Computed values

| Formula | Case | Theory | Remark | E_seg vs. substitutional solute in bulk RuAl (E_seg < 0: segregation favored) [eV] |
|---|---|---|---|---|
| Ti substituting for Al at the Σ9 (221)[1-10] symmetric tilt grain boundary in CsCl-type RuAl | substituting for Al 1.7 Å from the boundary plane, one solute atom per 0.80 nm² | r2SCAN | not checked against measurements | 0.10 |